DFT results

| Crystal | Symmetry | Case | Functional | Remark | Surface formation energy [J/m²] |
|---|---|---|---|---|---|
| YAu4 | C2/m | (001) surface, 9.4 Å film | r2SCAN+SOC | doubtful: it includes the strain energy of another functional's geometry | 1.18 |
| rhombohedral In₅N₃P₂(11-20) surface | R3m | 7.5 Å thick film | DFT (PBEsol) | - | 0.68 |
| cubic Fr₂ScInCl₆(1 1 0) surface | Fm-3m | 15.4 Å thick film | MS0 | doubtful: it includes the strain energy of another functional's geometry | 0.13 |
| orthorhombic Mg₂ZnO₃(0 1 0) surface | Cmmm | 6.4 Å thick film | WC | doubtful: it includes the strain energy of another functional's geometry | 1.05 |
| orthorhombic BaHfSe₃(0 1 0) surface | Cmcm | 10.7 Å thick film | r2SCAN+SOC | doubtful: it includes the strain energy of another functional's geometry | 0.27 |
| monoclinic Ba₅Bi₂O₂(1 1 0) surface | C2/m | 10.3 Å thick film | HSE12 | doubtful: it includes the strain energy of another functional's geometry | 0.37 |
| Y2PdCuAl4 | Amm2 | (010) surface, 6.4 Å film | DFT (r2SCAN) | - | 1.61 |
| ScAl2Si | I-4m2 | (100) surface, 5.8 Å film | hybrid DFT (HSE06) | doubtful: it includes the strain energy of another functional's geometry | 1.31 |
| monoclinic Tl₂ReCl₂Br₄(1 1 0) surface | C2/m | 23.0 Å thick film | hybrid DFT (HSE06) | not the ground state | 0.03 |
| Ta2MoGa2 | P4/mbm | (100) surface, 10.0 Å film | PET-OMAD-S (machine-learned potential) | - | 2.57 |
| LiInSi2O6 | C2/c | (001) surface, 10.1 Å film | vdW-DF | doubtful: it includes the strain energy of another functional's geometry | 1.37 |
| cubic PbF₃(0 0 1) surface | Fm-3m | 9.0 Å thick film | PET-MAD-S 1.6 (machine-learned potential) | - | 0.18 |